Crystal & Space group & System & Theory & Lowest optical phonon frequency at Γ (imaginary shown as negative) [cm⁻¹] \\
\hline
CoCu₂Ga intermetallic & P4mm, tetragonal & - & PET-OMat-S (machine-learned potential) & 146.4 \\
ordered W₀.₅Mo₀.₅N & P3m1, trigonal & +1.5% uniaxial strain along [0001] & PBEsol & 93.52 \\